{"compound": "GaMnLa3Se7", "space_group": "P63", "method": "HSE06", "calculated band gap [eV]": 2.63}
{"compound": "Au2RhCa4", "space_group": "R-3m", "method": "r2SCAN", "wavelength (dip in reflectance) [nm]": 740, "reflectance (dip in reflectance) [%]": 55}
{"compound": "Pt8B2P", "space_group": "C2/m", "method": "r2SCAN", "resistivity times mean free path along worst axis [×10⁻¹⁶ Ω m²]": 21.0}
{"compound": "SnIn3Pt2Ca2", "space_group": "Cm", "method": "r2SCAN", "electrons per atom (filled shells, Pt 5d)": 9.1, "band centre from the Fermi level (filled shells, Pt 5d) [eV]": -3.43, "electrons per atom (filled shells, In 5s)": 1.2, "band centre from the Fermi level (filled shells, In 5s) [eV]": -5.82, "electrons per atom (filled shells, In 5p)": 2.4, "band centre from the Fermi level (filled shells, In 5p) [eV]": -2.98}
{"compound": "Cr2Ni6Ir", "space_group": "Fmmm", "method": "r2SCAN", "resistivity times mean free path along worst axis [×10⁻¹⁶ Ω m²]": 19.2}
{"compound": "Ba3Zn4Sn2", "space_group": "C2/m", "method": "r2SCAN", "field gradient Vzz (Sn) [×10²¹ V/m²]": -5.31, "field gradient's asymmetry (Sn)": 0.64}
{"compound": "Zn7Ir3", "space_group": "C2/m", "method": "r2SCAN", "nearest neighbours (Ir–Zn) [Å]": 2.55, "nearest neighbours (Zn–Zn) [Å]": 2.60}
{"compound": "GeF3", "space_group": "Fm-3m", "method": "r2SCAN", "bulk modulus [GPa]": 70}
{"compound": "Y2RhIrGa", "space_group": "Imm2", "method": "r2SCAN", "electrons per atom (filled shells, Y 4d)": 1.9, "band centre from the Fermi level (filled shells, Y 4d) [eV]": -2.63, "electrons per atom (filled shells, Rh 4d)": 8.4, "band centre from the Fermi level (filled shells, Rh 4d) [eV]": -2.57, "electrons per atom (filled shells, Ir 5d)": 8.1, "band centre from the Fermi level (filled shells, Ir 5d) [eV]": -2.75}
{"compound": "Y4PtTe2Se", "space_group": "P2/m", "method": "r2SCAN+rVV10", "electrons per atom (filled shells, Y 4d)": 2.1, "band centre from the Fermi level (filled shells, Y 4d) [eV]": -3.00, "electrons per atom (filled shells, Pt 5d)": 8.9, "band centre from the Fermi level (filled shells, Pt 5d) [eV]": -3.74, "electrons per atom (filled shells, Te 5s)": 1.7, "band centre from the Fermi level (filled shells, Te 5s) [eV]": -12.31}
{"compound": "Al4Au3Y2Si", "space_group": "P-4m2", "method": "r2SCAN", "permittivity at 633 nm (ε1)": 0.93, "permittivity at 633 nm (ε2)": 18}
{"compound": "PaLi6O6", "space_group": "R-3m", "method": "r2SCAN", "electrons per atom (filled shells, Pa 6d)": 1.7, "band centre from the Fermi level (filled shells, Pa 6d) [eV]": -2.89, "electrons per atom (filled shells, Pa 5f)": 1.6, "band centre from the Fermi level (filled shells, Pa 5f) [eV]": -1.56, "electrons per atom (filled shells, O 2p)": 5.0, "band centre from the Fermi level (filled shells, O 2p) [eV]": -1.74}